LaTaO4 (lanthanum orthotantalate) in I41/a, tetragonal by r2SCAN → mass density 7.51 g/cm3, crystal binding energy relative to isolated atoms 7.36 eV per atom
CsCl-type PdBe(210) by PBE → γ_surf 1.77 J/m2
MoTe2, doped with 10^19.8 cm⁻³ Nb, grown at 550 °C with anion share 0.7 by HSE06 defect energies with mass action → log10 of the hole concentration in cm⁻³ 19.22, dopant supersaturation -0.342 eV
corundum-type Mg4Ta2O9 by r2SCAN → electron self-trapping energy 0.66 eV, self-trapped electron level depth 1.94 eV, Ta-site electron polaron level below the conduction band edge 1.94 eV
16-µm-thick diamond-cubic carbon drift layer doped at 4×10¹⁵ cm⁻³ by Band-to-band tunnelling model with HSE06 gap and PBE momentum matrix elements (remark: an upper limit) → log₁₀ of the tunnelling current density Jt at the breakdown voltage -20 A/cm²
NaNbO2 in P63/mmc, hexagonal by HSE06 → calculated bandgap energy 2.30 eV
0.85 µm of In2AsP, doped to 1e15 cm⁻³ by PBE phonon scattering with HSE06-matched bands in an energy-diffusion equation → electron drift velocity at the breakdown field 0.455 10⁷ cm/s
KCuHgS2 in P21/m, monoclinic by r2SCAN → mass density 4.46 g/cm3, E_compound − E_competing phases 83 meV/atom, crystal binding energy relative to isolated atoms 2.80 eV per atom
BaAg2SiSe4 in I-42m, tetragonal by HSE06 → calculated direct band gap 1.93 eV
K2SbF5 (potassium pentafluoroantimonate) in Cmcm, orthorhombic by r2SCAN → mass density 3.62 g/cm3, E_compound − E_competing phases -40 meV/atom, crystal binding energy relative to isolated atoms 3.91 eV per atom
Cu2TiF6 in P-31m, trigonal by r2SCAN+rVV10 → average volume per atom 11.6 A^3/atom
InAlS3 in Cc, monoclinic by r2SCAN → electronic dielectric permittivity εel (r2SCAN meta-GGA) 5.04
NiInGe in R-3m by r2SCAN → magnetization M 0.00 μ_B/atom
B2 uranium monobismuthide by r2SCAN+rVV10 → elongation ratio of the Wulff shape 1, flatness of the equilibrium crystal shape 1, Wulff-averaged surface energy 0.71 J/m2, formation energy of a 5 nm nanoparticle -0.086 eV per atom, particle sphericity from the Wulff construction 0.90, relative area of the {100} form in the equilibrium morphology 0.0 %
RbLuW2O8 in P-3m1, trigonal by DD-r2SCANH with spin-orbit coupling → calculated bandgap energy 8.22 eV
PbMgCl6 in C2, monoclinic by HSE06 → calculated direct band gap 2.82 eV